DFT results

Crystal, Space group, Functional, Remark, Ballistic conductance per area (across the (001) plane) [×10¹⁵ S/m²], Ballistic conductance per area (across the (110) plane) [×10¹⁵ S/m²], Ballistic conductance per area (across the (111) plane) [×10¹⁵ S/m²], Ballistic conductance per area (mean over all planes) [×10¹⁵ S/m²]
rock-salt titanium(IV) carbide, Fm-3m, LAK, not checked against measurements, 0.306, 0.323, 0.337, 0.326